DFT results

Compound & Space group & Case & Method & Remark & Result \\
\hline
V$_{2}$PdO$_{6}$ & P-1 & temperature: 300 & HSE06 & - & phonon thermal conductivity along c at room temperature from Boltzmann transport calculations with the HSE06 hybrid functional 6.16 W/m·K \\
bcc Hf(321) slab & - & - & r²SCAN & perhaps lowered by a distortion & E$_{surf}$ 1.56 J/m² \\
Bi$_{2}$MgCa & P4/nmm & - & r2SCAN+rVV10 & - & current spin polarization P (majority minus minority) 0.00 %; √⟨v_F²⟩ 9.71 10⁵ m/s; ħω_p (minimum over directions) 0.52 eV; product of bulk resistivity and electron mean free path 31.7 10⁻¹⁶ Ω m²; product of bulk resistivity and mean free path along the most favourable axis 21.9 10⁻¹⁶ Ω m²; resistivity times electron mean free path along the axis where the product is largest 313.7 10⁻¹⁶ Ω m² \\
Ru$_{3}$Re(30-31) slab & P6$_{3}$/mmc & - & r²SCAN & - & workfunction 4.84 eV \\
InHg$_{2}$AgTe$_{4}$ & I-42m & temperature: 300, mass of: Hg, mass: 112.4 & Boltzmann equation in r2SCAN, with Hg's mass set to 112.4 & without scattering by electrons & b-axis lattice thermal conductivity at room temperature (BTE, r2SCAN) with the atomic mass of one element changed 1.09 W/m·K; κ$_{ph}$ ∥ c (300 K, phonon BTE, DFT-r2SCAN, modified mass for one element) 1.18 W/m·K \\
Ga$_{4}$CoSr & Pmma & - & r²SCAN & - & incompressibility 64 GPa \\
Bi$_{3}$Ba$_{5}$(0001) slab & P6$_{3}$/mcm & - & r2SCAN+rVV10 & - & workfunction 1.66 eV \\
NbCsB$_{2}$O$_{6}$ & Pmn2$_{1}$ & - & TASK & - & calculated energy difference ΔE$_{g}$ between the smallest direct and fundamental band gaps in TASK 0.13 eV \\
CoHoSi$_{2}$(150) slab & Cmcm & no spin & r²SCAN & - & workfunction 4.02 eV \\
Gd2W4O15 & P21/c & - & r2SCAN+U+rVV10 & - & shear modulus μ 29 GPa; modulus of elasticity 72 GPa \\
Rb2P2S6 & Immm & - & HSE06 with spin-orbit coupling where it matters, at 300 K & - & valence-band DOS effective mass m$_{d}$* from HSE06 3.31 m0 \\
VCoSb & F-43m & - & r²SCAN & - & formation energy from the elements -0.18 eV atom⁻¹ \\